ordered Sr0.75Ca0.25S (space group Cmmm) / r²SCAN+rVV10 / electron m* (∥ b): 0.42 m₀ / me* along a: 0.45 m₀ / electron effective mass me* along the c direction: 0.45 m₀
AuPdAg2Cl6 (space group P1) / r²SCAN+rVV10 / me* at 11° from [01−1]: 8.0 m₀ / me* at 21° from [1−10]: 17 m₀ / me* at 6° from [111]: 30 m₀
HgBiF5 (space group C2/c) / DFT-r2SCAN / electron effective mass at 8° from the normal to the ab plane: 1.0 m₀ / electron m* (∥ b): 2.2 m₀ / effective mass mn* for electrons 8° away from the a axis: 2.2 m₀
C18H6F10 (space group P-1) / r²SCAN+rVV10 / me* at 9° from [1−11]: 1.0 m₀ / me* at 12° from [10−1]: 15 m₀ / me* at 9° from [110]: 22 m₀
PbHgCs2 (space group Cmcm) / DFT-r2SCAN / me* along a: 0.46 m₀ / electron m* (∥ b): 0.72 m₀ / electron effective mass me* along the c direction: 1.2 m₀
VTlTeO6 (space group P312) / DFT-r2SCAN / electron mass m* in the basal (ab) plane: 0.80 m₀
ThCs2Cl6 (space group P-3m1) / r²SCAN+rVV10 / electron effective mass me* along the c direction: 24 m₀
CaAuF5 (space group P-1) / DFT-r2SCAN / me* at 5° from [01−1]: 3.4 m₀ / me* at 14° from [011]: 9.9 m₀
alpha-Al2Ca3N4 / DFT-r2SCAN / electron m* (∥ b): 0.41 m₀ / electron effective mass me* along the c direction: 0.42 m₀ / me* (⊥ bc): 0.46 m₀
InCrB2O6 (space group R-3) / r²SCAN+U / electron mass m* in the basal (ab) plane: 5.2 m₀ / electron effective mass me* along the c direction: 4.6 m₀
MgTiV(PO4)3 (space group Cc) / r²SCAN+U / effective electron mass at 2° to the c direction: 22 m₀ / effective mass of conduction electrons along a direction inclined 2° to the reciprocal lattice vector a*: 42 m₀
TmRbSeS (space group R3m) / r²SCAN+rVV10 / electron mass m* in the basal (ab) plane: 0.46 m₀ / electron effective mass me* along the c direction: 0.65 m₀
Rb2SiOS2 (space group C2/m) / r²SCAN+rVV10 / effective mass mn* for electrons 7° away from the a axis: 0.34 m₀ / electron effective mass at 7° from the normal to the ab plane: 0.39 m₀ / electron m* (∥ b): 0.49 m₀
Nb3Se5Cl7 (space group P21/m) / r²SCAN+rVV10 / electron m* (∥ b): 9.6 m₀ / me* (⊥ bc): 12 m₀ / electron effective mass me* along the c direction: 49 m₀
SrCuTeO5 (space group C2/c) / DFT-r2SCAN / effective mass mn* for electrons 18° away from the a axis: 3.1 m₀ / electron m* (∥ b): 7.0 m₀ / electron effective mass at 18° from the normal to the ab plane: 10 m₀
Sn2PaK3O6 (space group P-3m1) / DFT-r2SCAN / electron mass m* in the basal (ab) plane: 1.6 m₀